DFT results

| Compound | System | Functional | Remark | Centroid of the O K-edge X-ray absorption spectrum between 528 and 548 eV, broadened by 1 eV, aligned to the experimental peak of ZnO and averaged over 16 sites [eV] | Centroid energy Ec of the O K-edge X-ray absorption spectrum (integration window 528–548 eV, 1 eV broadening, measured ZnO peak as energy calibrant, smallest value for 16 sites) [eV] | Centre of gravity of the oxygen K-edge X-ray absorption from 528 to 548 eV, with 1 eV broadening and the energy scale set by the measured ZnO peak, largest of 16 site values [eV] | 1-sigma spread of the intensity-weighted mean energy of the O K-edge absorption over 16 sites [eV] | E_centroid (O K-edge XAS, 528–548 eV, 1 eV broadening, calibrated to expt. ZnO peak, avg. of the 6 sites bonded to 2 In + 1 Zn) [eV] | Site-averaged O K-edge XANES centroid for O coordinated by 3 In (3 sites, range 528–548 eV, broadening 1 eV, aligned to the experimental ZnO peak) [eV] |
|---|---|---|---|---|---|---|---|---|---|
| non-crystalline In–Ga–Zn oxide with [In]:[Ga]:[Zn] = 3:1:2 | hydroxyl's O at interstitial H (charge +1) | r2SCAN with half a core hole | such values missed their lab check; a learned potential made the glass; some sites include a lasting rearrangement of the glass | 539.98 | 539.21 | 540.43 | 0.28 | 540.02 | 539.80 |